gaseous Se(NMe2)⁺ (singlet, cation of: (dimethylamido)selenium) was studied in ωB97X-D3(BJ), where its stockholder (Hirshfeld) charge on Se equals 0.46 e and its Hirshfeld charge of the dimethylamido group equals 0.54 e.
An O atom (bonded to 2 Ga and 1 Zn at 1.82 to 2.06 Å) in InGaZnO4 (amorphous) (defect-free, quenched sample 4) was studied in HSE06 on r²SCAN geometries (remark: such values missed their lab check; a learned potential made the glass), where its ¹⁷O NMR quadrupolar coupling parameter C_Q equals 5.00 MHz.
Within HSE06 (relaxed in HSE06), the N-for-O substitution in amorphous In-Ga oxide with 2 In to every 1 Ga (at an O site originally bonded to In at 2.14 Å, In at 2.16 Å, In at 2.20 Å, In at 2.38 Å) (remark: a learned potential made the glass; not checked against measurements, and a related check on crystals missed; one site in one model) is found to have an Ec − ε(1+/0) of 0.29 eV, an Ec − ε(0/1-) of 1.01 eV, an ε(1+/1-) − Ev of 1.85 eV, an ε(1+/0) − Ev of 2.21 eV and an ε(0/1-) − Ev of 1.49 eV.
Within HSE06 ΔSCF, a Si atom (bonded to 3 O at 1.63 to 1.64 Å and 1 Si at 2.55 Å; 1.4 Å from the defect's centre; 4.5 Å into the amorphous SiO2 from the interface) at an O vacancy (charge 0; 5.5 Å into the amorphous SiO2 from the interface) in a stack of film of SiO2 on (110) Si0.75Ge0.25 fully strained to Si (remark: atoms' shifts narrowly missed their lab check; one small model of the interface; the frozen core made Si's shifts 12% too large in test molecules; includes this model's interface dipole) is found to have an EB(Si 2p) − ⟨EB⟩(Si 2p inside defect-free Si0.75Ge0.25) of 3.34 eV.
Within transition-state theory on rev-vdW-DF2//r²SCAN+rVV10, the reaction MoCp2H2 → C10H11Mo* + H* (by C-H scission, with further changes of bonds; MoCp2H2 = bis(cyclopentadienyl)dihydridomolybdenum) on pristine C54-TiSi2(001) (1.57 nm² cell, gas at 10 Pa) (remark: this method missed its lab check on sticking probabilities; a higher saddle may lie on the way; assumes that the H is carried off; other bonds change too; the adsorbed molecule has a nearly broken bond; the slab has a lower form; with estimated vibrations) is found to have a log10 of the net turnover frequency in s⁻¹ at 150 °C, neglecting competing reactions of 4.2, a log10 of the net turnover frequency in s⁻¹ at 250 °C, neglecting competing reactions of 4.2, a log10 of the net turnover frequency in s⁻¹ at 350 °C, neglecting competing reactions of 4.1 and a log10 of the net turnover frequency in s⁻¹ at 450 °C, neglecting competing reactions of 4.1.
Within RPBE on rescaled rev-vdW-DF2 geometries, F in place of one Co atom 4.3 Å below the Co/Si-terminated CoSi(100) surface (remark: the same calculation in rev-vdW-DF2 missed its lab check on pure metals; the clean slab may be magnetic) is found to have a ΔE_sub for μ(F) = E(HF gas) − ½ E(H2 gas) and μ(Co) = E(FM solid Co) of 4.15 eV.
The reaction [C4H9O3P]H* + Ru(EtCp)(dmpd) → [C4H9O3P]Ru(EtCp)* + Hdmpd (Ru(EtCp)(dmpd) = (2,4-dimethylpentadienyl)(ethylcyclopentadienyl)ruthenium) at a full inhibitor layer of butylphosphonic acid (bound by BuPO3H2 + OH* → PC4H10O3* + H2O; 0.7 per nm²) on methylated amorphous SiO2 (a model of SiOCH), with 2.8 Si-CH3 and 1.4 OH per nm² (1.45 nm² cell) was studied in rev-vdW-DF2//r²SCAN+rVV10 (remark: not checked against measurements; one patch of a glass that a learned potential made; the slab may have a lower form; the top may be a constrained point on the way into the layer), where its transition-state energy relative to the separated reactants equals 0.88 eV.
oxygen interstitial defect in a-In-Zn-O, In/Zn = 1/3 (at a site where it rests at charge 0 as a peroxide ion, with O bonded to Zn at 1.95 Å, In at 2.21 Å, and O bonded to Zn at 1.95 Å, Zn at 2.06 Å) was studied in HSE06 (relaxed in HSE06) (remark: a learned potential made the glass; not checked against measurements, and a related check on crystals missed; the RPA puts such levels lower in energy; one site in one model; includes a lasting rearrangement of the glass), where its Ec − ε(0/2-) equals 0.34 eV.
Within r²SCAN on r²SCAN+rVV10 geometries, an O atom (bonded to O, and to Si of the surface) of intact adsorbed O3 on amorphous Si3N4 with areal densities of 4.3 × 10¹⁴ NH2/cm² and 4.3 × 10¹⁴ NH/cm² (coverage 0.86 per nm²) (remark: one small patch, and a learned potential made the glass; the surface is metastable, as it has a lower form; at best metastable, as a reacted form is lower) is found to have a ground-state QTAIM charge of O of -0.69 e.
The reaction Hf* + 4 F* + 2 Al(CH3)3(g) → Hf vacancy + HfF2(CH3)2(g) + 2 AlF(CH3)2(g) at a top Hf atom (originally bonded to 6 F) on amorphous-phase HfF4 (1.39 nm² cell) was studied in ωB97M-V//r²SCAN+rVV10 (remark: r2SCAN+rVV10 missed its lab check on which materials etch; one site of one small amorphous model), where its overall reaction energy, normalised to the number of atoms removed equals 3.38 eV.
CaCo2Si2 (calcium cobalt silicide) (I4/mmm, no. 139) (r2SCAN structure) was studied in LAK + Boltzmann transport with a constant mean free path (remark: the same calculation in r2SCAN missed its lab check), where its ordinary Hall coefficient for B ∥ a and ωcτ ≪ 1 at 295 K (RH < 0 for electrons) equals 1.86 ×10⁻¹⁰ m³/C, its low-field ordinary RH (295 K, H ∥ c) equals -2.19 ×10⁻¹⁰ m³/C and its direction-averaged initial slope dρ_H/dB of the ordinary Hall resistivity at 295 K (negative if electron-like) equals 0.512 ×10⁻¹⁰ m³/C.
Within HSE06 hybrid DFT, technetium incorporated on the indium sublattice in bixbyite In2O3 (in its lowest form at each charge) (remark: the supercell may bias an open shell's anisotropy; not checked against measurements) is found to have a lowest (most negative or least positive) strain derivative of the formation energy among defect orientations, (001) biaxial tension, charge state +3, Fermi level at the valence band maximum of -36 meV/%, a (dE_f/dε_∥)_max over orientations, (001) biaxial strain, tension positive, q = +3, EF = E_VBM of 0 meV/%, a lowest slope of formation energy vs. tensile strain among defect orientations, uniaxial stress along [110], charge +3, Fermi level at the valence band maximum of -21 meV/% and an upper limit over orientations of the formation energy vs. tensile strain slope, uniaxial stress along [110], charge +3, Fermi energy at the valence band edge of 0 meV/%.
An inhibitor layer of dichlorodimethylsilane (bound by SiMe2Cl2 + H* → SiC2H6Cl* + HCl) on amorphous Al2O3 surface with an OH density of 7.2 nm⁻² (1.11 nm² cell) was studied in r²SCAN+rVV10 (remark: this method missed its lab check on layers' densities and losses; one patch of a glass that a learned potential made; the slab has a lower form), where its mean reaction energy of the molecules added between 0 and 0.9 per nm² equals -0.74 eV, its mean reaction energy of the molecules added between 0.9 and 1.8 per nm² equals -0.75 eV, its mean reaction energy of the molecules added between 1.8 and 2.7 per nm² equals -0.41 eV, its mean reaction energy of the molecules added between 2.7 and 3.6 per nm² equals 0.12 eV and its mean reaction energy of the molecules added between 3.6 and 4.5 per nm² equals 2.40 eV.
Within RPBE//r²SCAN+rVV10, the removal of one surface atom as SiCl2(g) on silicon (111), monolayer hydrogen-terminated (one H per top Si atom), after 5.2 H per nm² are replaced by chlorine (1.15 nm² cell) (remark: not checked against measurements; an upper bound) is found to have an E_removal (easiest site found, any ligands from the surface) of 4.41 eV.
the oxidative addition reaction PtCl2(CO) + CH4 → PtH(CH3)Cl2(CO) in the gas phase was studied in transition-state theory with Eckart tunneling on ωB97M-V//ωB97X-D3(BJ) (remark: this method missed its lab check on rates; may be far slower at low pressure), where its log₁₀ of the rate coefficient in cm³ molecule⁻¹ s⁻¹ at 100 °C in the high-pressure limit equals -19.2, its log₁₀ of the rate coefficient in cm³ molecule⁻¹ s⁻¹ at 200 °C in the high-pressure limit equals -17.8, its log₁₀ of the rate coefficient in cm³ molecule⁻¹ s⁻¹ at 300 °C in the high-pressure limit equals -16.8 and its log₁₀ of the rate coefficient in cm³ molecule⁻¹ s⁻¹ at 400 °C in the high-pressure limit equals -16.1.
A hydrogen interstitial in GaP (gallium phosphide) (charge +1, no free-carrier scattering) was studied in HSE06 (partly with r²SCAN force constants) + T-matrix and Boltzmann transport (remark: the same calculation in r2SCAN missed its lab check on dopants that give free carriers; the defect's scattering is probably a little low; rough, as an atom is too loosely held to be harmonic), where its critical defect concentration for a 10% drop in κL at room temperature equals 8.8e+17 cm⁻³ and its critical defect concentration for a 50% drop in κL at room temperature equals 2.4e+19 cm⁻³.
Ge on Al's site in rhombohedral LaAlO3 (R-3c) (charge +1, atom: Al with 6 O at 1.89 to 1.94 Å, 3.8 Å from the defect) was studied in r²SCAN ΔSCF (remark: such values missed their lab check, which had only other elements), where its Al 2p core-level shift relative to the perfect crystal equals 0.19 eV, its initial-state contribution to the Al 2p core-level shift relative to the perfect crystal equals 0.20 eV and its screening contribution to the Al 2p binding-energy shift with respect to the pristine crystal equals -0.01 eV.
Within RPBE + transition-state theory with r²SCAN vibrations, intermetallic CuAl (C2/m, no. 12) (0.2 at.% excess Cu, cell with β = 125°) (remark: the same calculation in r2SCAN missed its lab check on diffusion in compounds; leaves out a mechanism that could be faster; a lower path may exist) is found to have an activation energy for net-transport (non-tracer) diffusion of whole formula units along the c axis at 300 °C of 1.54 eV, a base-10 logarithm of the formula-unit diffusion coefficient for net, non-tracer transport parallel to c, in cm²/s, at 100 °C of -22.2, a base-10 logarithm of the formula-unit diffusion coefficient for net, non-tracer transport parallel to c, in cm²/s, at 300 °C of -14.9 and a base-10 logarithm of the formula-unit diffusion coefficient for net, non-tracer transport parallel to c, in cm²/s, at 400 °C of -12.8.
the reaction CHCHC(C)O* → CCHC(C)O* + H* on Mo(321) was studied in r²SCAN+rVV10//rev-vdW-DF2 (remark: not checked against measurements), where its energy of reaction with all species adsorbed separately equals -0.41 eV.
Within r²SCAN+rVV10, a free-standing Hf0.5Zr0.5O2 slab (parent phase: monoclinic P21/c, orientation: (100), cation layers: 6) (Hf and Zr in alternate planes, with 1 H2O taken up on each face per 27 Å² cell) (remark: not checked against measurements) is found to have a deviation of the cation interplanar spacing d_1,2 from its bulk value (planes indexed from the surface, averaged over the two film surfaces) of 0.2 %, a deviation of the cation interplanar spacing d_2,3 from its bulk value (planes indexed from the surface, averaged over the two film surfaces) of 0.1 % and a deviation of the cation interplanar spacing d_3,4 from its bulk value (planes indexed from the surface, averaged over the two film surfaces) of -0.2 %.
Within r²SCAN+rVV10, near-interface regular Al–O bond, a-Al2O3 on a-InGaZnO4 (0.3 Å into the amorphous InGaZnO4 from interface 1, total charge 0, reaction: among the atoms of Al-O + H2, a step that breaks In-O, Zn-O, Zn-O and H-H and forms Zn-O, Zn-H, Zn-O and O-H) (remark: one path at one site in one model; a more direct path may be much lower; not checked against measurements) is found to have a ΔETS vs. neutral site + H2(g) of 2.02 eV.
CH3C(CH)CH2 surface species on an Al3Ta(110) slab with aluminum termination was studied in optB88-vdW//rev-vdW-DF2 (remark: the same calculation in rev-vdW-DF2 missed its lab check), where its formation energy (reference species: CH4(g), H2(g)) equals 3.67 eV.
An O atom (bonded to 1 In and 2 Ga; 3.15 Å from the defect) at an O vacancy holding two H (charge 0; as two H on metals; the missing O was bonded to 1 In and 2 Ga; nearest metals Ga at 1.9 Å, In at 2.4 Å, In at 3.1 Å, Ga at 3.3 Å and Ga at 3.4 Å) in amorphous In-Ga-O with In:Ga = 1:2 was studied in LAK on r²SCAN geometries (remark: such values missed their lab check; a learned potential made the glass; includes a lasting rearrangement of the glass), where its ¹⁷O NMR quadrupolar coupling parameter C_Q equals -4.28 MHz.
A Zn atom (bonded to 5 O at 1.96 to 2.26 Å) in amorphous Ga-Zn-O with Ga:Zn = 5:1 (defect-free, quenched sample 1) was studied in r²SCAN with semicore states (remark: such values missed their lab check; a learned potential made the glass), where its ⁶⁷Zn C_Q equals 16.0 MHz.